GGA-PBEsol run on Rh (Fm-3m, #225), kink in the [011]-directed step bounding the (100) terrace, unreconstructed, from the vicinal (11 -2 1) surface with kinks 8.0 Å apart and terraces 9.8 Å wide finished: kink relaxation energy (unrelaxed minus relaxed) = 50 meV, number of extra broken bonds per kink relative to the straight step (3.20 Å cutoff) = 1